Computed values

RuRh3 (Imm2) by LAK (remark: doubtful: it includes the strain energy of another functional's geometry) → mixing energy relative to Ru and Rh in the P63/mmc structure 16.80 meV/atom
Ru3Rh (Imm2, #44) by LAK (remark: doubtful: it includes the strain energy of another functional's geometry) → mixing energy relative to Ru and Rh in the P63/mmc structure 10.77 meV/atom